tin mercury selenide SnHgSe₂ (R3m), free-standing 2D crystal, thickness 1 layer by HSE06+D3(BJ) (remark: doubtful) → electron affinity χ 4.25 eV
WTi3O8 (C2) by HSE06 (remark: doubtful: the cells may be in different spin or electronic states, so their differences needn't come from the stated change) → near-Fermi-level density of states (DOS, window half-width ≈ 0.4 eV) 0.159 states/eV per atom, electron spin polarization in an energy window around EF 82.47 %, maximum local spin moment 0.545 μB
Pd-In compound PdIn₂ (Fddd), (010) surface, film thickness 4.9 Å by r2SCAN+SOC → near-Fermi-level density of states (DOS, window half-width ≈ 0.2 eV) 0.545 states/eV per atom
SnSi8C (R3m), (11-20) surface, 3.8 Å film by HISS → computed VBM–CBM gap 1.25 eV
La2CoMnO6 (R-3), (11-20) surface, 10.9 Å film by PBEsol → work function φ 4.82 eV
Ti-Au-Ga compound TiAu₂Ga (P4/mmm) by r2SCAN → magnetic moment 0.26 Bohr magnetons per atom
Mg-Ag-Bi compound MgAg₆Bi (P-6m2), Cd_{Ag} (site 2 of 2), 1/18 substitution by r2SCAN+SOC (remark: doubtful: it includes the strain energy of another functional's geometry) → substitutional energy -0.09 eV
Nb-Ni compound NbNi (P4/mmm), (110) surface, film thickness 7.6 Å by r2SCAN → work function φ 4.15 eV